DFT results

[r2SCAN meta-GGA] Hf3Zn7Al2 (space group R-3m): log moment slope with log volume = 5.00, hydrostatic bulk modulus = 118 GPa
[r2SCAN meta-GGA] SrNbNiAs2 (space group I-4m2): log moment slope with log volume = 7.63, hydrostatic bulk modulus = 72.8 GPa
[r2SCAN meta-GGA] Ni2Pd9Ag (space group P4/mmm): log moment slope with log volume = 1.04, hydrostatic bulk modulus = 170 GPa
[r2SCAN meta-GGA] V2Co3Ga (space group Cmmm): log moment slope with log volume = 1.07, hydrostatic bulk modulus = 196 GPa
[r2SCAN meta-GGA] Ti2VZn (space group P4/mmm): log moment slope with log volume = 1.39, hydrostatic bulk modulus = 121 GPa
[r²SCAN+rVV10] 4H-NbSe2: log moment slope with log volume = 2.43, hydrostatic bulk modulus = 35.4 GPa [measured: NbSe2 (P63/mmc): bulk modulus = 41 GPa]
[r2SCAN meta-GGA] Ti4NbIr (space group C2/m): log moment slope with log volume = 4.82, hydrostatic bulk modulus = 156 GPa
[r2SCAN meta-GGA] Fe2GeP (space group P21/c): log moment slope with log volume = 3.29, hydrostatic bulk modulus = 144 GPa
[r²SCAN+U] Sr4Nb3VO12 (space group Im-3m): log moment slope with log volume = 1.10, hydrostatic bulk modulus = 169 GPa
[r2SCAN meta-GGA] Nb3CrMn2 (space group P4/mmm): log moment slope with log volume = 5.50, hydrostatic bulk modulus = 213 GPa
[r2SCAN meta-GGA] Cr3FeAl2 (space group P4mm): log moment slope with log volume = 1.54, hydrostatic bulk modulus = 122 GPa
[r2SCAN meta-GGA] Ba3AgPdO6 (space group R-3c): log moment slope with log volume = 0.16, hydrostatic bulk modulus = 101 GPa